Simulation summary

CsAuS (Cmcm) | WC | calculated smallest direct gap 1.939 eV
Ca₂La₄Sn₂CN (I4/mmm) | r²SCAN (remark: doubtful: the cell and its end members may not have kept one structure) | energy of mixing from CaLa2SnN and CaLa2SnC in the P4/mmm structure -9.113 meV/atom
Mo₄Al₃ (I4/mmm) | GGA-PBEsol (remark: without LO-TO splitting) | top optical phonon 371 cm-1
Ca₄BiTe₂Br (I4/mmm) | r²SCAN+D3(BJ) | mean electronic relative permittivity 6.469 | long-wavelength refractive index (mean over directions) 2.543